r²SCAN+rVV10 gives the reaction Al-N + H2 → Al-H + H-N of one molecule with one Al-N bond in amorphous Al3O3N (at one 1.92 Å bond picked for a low transition state, with the attacked Al bonded to 1 O and 3 N, and the leaving N to 4 Al at angles of 101°, 106° and 133° to the bond, with the molecule beside it, before it reacts) (remark: a learned potential made the glass) a net Bader charge of the aluminum atom under attack of 2.42 e, an atoms-in-molecules (AIM) net charge of the leaving nitrogen of -2.39 e, a Bader charge of the molecule's attacking hydrogen of -0.03 e and a transferred-H Bader charge of -0.02 e.
rev-vdW-DF2 predicts that B diffusion toward the bulk at the Al-terminated RuAl(100) surface (B areal density 1.4 nm⁻², from the energetically preferred site in the top 2.15 Å to that 2.15–4.3 Å below the surface) (remark: not checked against measurements; metastable, as a structure with a displaced host atom lies lower; a lower minimum on the outer side makes the barrier from there higher; not the effective barrier, as the route passes a lower minimum that would trap the atom) has an energy of the saddle point relative to the starting site, without zero-point energy of 0.62 eV.
HISS gives an O vacancy with added N near the interface of SiO2 on Si(001) (model 3) (1.8 Å into the amorphous SiO2 from interface 1) (remark: one site in one model; shallow levels aren't counted; includes a wider rearrangement of the stack; the defect moves or rebonds away from this site; its depth differs with its charge) a stable defect charge at EF − EV = 0, with EV that of Si of 1 e and a q at EF = E_CBM of Si of 0.00 e.
r²SCAN+rVV10//rev-vdW-DF2 gives COOH* dissociation to CO* and OH* on the Si termination of ZrSi2(021) (c < a < b setting) (remark: not checked against measurements) a surface reaction energy ΔE, each adsorbate in its own cell of -0.71 eV.
rev-vdW-DF2 predicts that isolated Pb_ad on H:Si(100)-(2×1) (one Si–H bond per dimer atom) (remark: the same calculation in r2SCAN+rVV10 missed its lab check on metal adatoms) has an energy of adsorption from the free atom (negative for stable adsorption) of -2.001 eV.
DD-PBE0 on HSE06 geometries gives a phosphorus vacancy paired with a substitutional sulfur impurity at the phosphorus site in zinc-blende indium phosphide [F-43m] (charge +1, spin 1/2, about C1 symmetry, nucleus: P with 4 In at 2.54 to 2.58 Å, 6.43 Å from the atom with the most spin) (remark: this charge is never the stable one; the isotropic part lacks core polarization) an A_iso(³¹P) of 127 MHz and a dipolar ³¹P hyperfine coupling T (A∥ = A_iso + 2T) of 15.4 MHz.
harmonic transition-state theory on r²SCAN+rVV10//rev-vdW-DF2 predicts that the reaction Al(N(CH3)2)Cl* → AlCl* + N(CH3)2* on Al/Cu-terminated η2-CuAl(001) (axes b < c < a) (remark: the same calculation in rev-vdW-DF2 missed its lab check on barriers) has a decadic logarithm of the forward rate coefficient in s⁻¹ at 200 °C of -2.3, a decadic logarithm of the forward rate coefficient in s⁻¹ at 300 °C of 0.6, a decadic logarithm of the forward rate coefficient in s⁻¹ at 400 °C of 2.7 and a log10 of the site-normalized backward rate constant in s⁻¹ at unit coverages, 300 °C of 7.6.
PBEsol on HSE06 geometries gives a substitutional yttrium impurity at the zirconium site paired with a substitutional aluminum impurity at the zirconium site in baddeleyite (zirconia) (charge -1, spin 1/2, about C1 symmetry, nucleus: O with 3 Zr at 2.11 to 2.17 Å and 1 O at 2.18 Å, 2.18 Å from the atom with the most spin) (remark: this charge is never the stable one) a ¹⁷O isotropic hyperfine coupling constant of -48.1 MHz, an electron–nuclear dipolar coupling constant T for ¹⁷O (A∥ = A_iso + 2T) of -62.8 MHz, an eQV_zz/h at the ¹⁷O nucleus of -5.31 MHz and a Voronoi atomic spin population ρ of 0.399 electrons.
r²SCAN+rVV10 predicts that the reaction Mg-O-H* + SiH3(NiPr2) → Mg-O-SiH3* + HNiPr2 (next cycle's ligand exchange; following O-H* + MgCp2 → O-Mg(C5H5)* + CpH and then O-Mg(C5H5)* + H2O → O-Mg(OH)* + CpH; the grafted Mg is bonded to two O and one OH of the surface) on (101)-oriented alpha-cristobalite SiO2 with a silanol number of 4.9 OH/nm2 (all single silanols) (simulation cell of area 1.63 nm²) (remark: the reference surface relaxed to a lower form; the starting fragment isn't quite the equation's; the surface rearranged as it relaxed) has a ΔZPE (adsorbed reactants → transition state) of 0.05 eV, a vibrational zero-point contribution to the saddle-point energy relative to the reactants at infinite separation of 0.05 eV and a change in zero-point energy from isolated reactants to isolated products of 0.02 eV.
PBEsol ΔSCF on r²SCAN geometries gives a hydrogen interstitial defect paired with a substitutional nitrogen impurity at the phosphorus site in zinc-blende gallium phosphide [F-43m] (charge +1, atom: P with 4 Ga at 2.29 to 2.40 Å, 3.4 Å from the defect) (remark: such values missed their lab check, which had only other elements; one k-point can split like atoms by about 0.3 eV) a P 2p BE shift vs. pristine crystal of 0.46 eV.
LAK on r²SCAN geometries predicts that Zn-substituted InAlP2 (P-4m2, 12.5% of the Al sublattice, dopant concentration 1.4×10²¹ cm⁻³) (ordered alloy supercell, periodic charge-neutral doping, pristine r2SCAN lattice constants, SOC not included) (remark: not checked against measurements) has an energy of the conduction valley at 0.21 along Γ→Z above the CBM, undoped host of 0.137 eV, a doping-induced change in the energy of the conduction valley at 0.21 of the way along Γ→Z relative to the CBM of -0.016 eV, a R-valley energy referenced to the CBM in the undoped host of 0.324 eV and a change on doping in the energy of the conduction valley at R relative to the band edge of -0.057 eV.
DFT-PBEsol predicts that B-Gd co-doped wurtzite AlN with 4.17% B and 4.17% Gd on the cation sites (zero external stress, single Al44B2Gd2N48 SQS cell, concerted ferroelectric switching via layered hexagonal geometry) (remark: the same calculation in r2SCAN+rVV10 missed its lab check; real films switch at far lower fields) has an intrinsic coercive field for forward switching, from the steepest slope of the energy path of 29.0 MV/cm and an intrinsic coercive field from the maximum slope of the switching path, backward of 30.1 MV/cm.
DFT-PBEsol predicts that perovskite BaTiO3 with 1 Nd for Ba and 1 Al for Ti in 8 formula units (one quasi-random cell, stress-free, space group R3m, pseudocubic axes a ≤ b ≤ c, single domain at 0 K and fixed strain) (remark: the same calculation in r2SCAN+rVV10 missed its lab check; the cell is polar, so this may be a frozen ferroelectric's response) has a lowest principal value of the static dielectric constant κ of 55.1, an intermediate principal static dielectric constant of 124 and a static dielectric constant κ along the highest-permittivity principal axis of 124.
rev-vdW-DF2 gives Zr in place of one Ti atom 0.2 Å below the TiN(100) surface a signed vertical distance of Zr above the clean slab's top atoms of 0.00 Å, an off-centre displacement of the zirconium atom of 0.18 Å, a Zr–N NN distance of 2.12 Å, a Zr–Ti NN distance of 3.06 Å, a Zr Bader charge of 2.03 e and a maximum host-atom displacement Δr_max of 0.08 Å.
ωB97M(2) with measured sublimation enthalpies predicts that the reaction Ru(PhEt)(chd)(g) + 37/2 O2(g) → Ru(s) + 14 CO2(g) + 9 H2O(g) (PhEt: ethylbenzene, chd: 1,3-cyclohexadiene) (remark: the same calculation in ωB97M-V missed its lab check) has an enthalpy of reaction at 298 K of -79.76 eV.
r²SCAN on HSE06 geometries gives a fluorine interstitial defect paired with a substitutional boron impurity at the gallium site in wurtzite gallium nitride (charge 0, spin 1/2, about Cs symmetry, nucleus: Ga with 4 N at 1.94 to 1.96 Å, 2.97 Å from the atom with the most spin, mean of 2 alike) (remark: the isotropic part lacks core polarization; in a test radical the isotropic part was over 25% off the all-electron value) a ⁶⁹Ga isotropic hyperfine coupling of -2.81 MHz and a dipolar hyperfine coupling T(⁶⁹Ga) (A∥ = A_iso + 2T) of 0.52 MHz.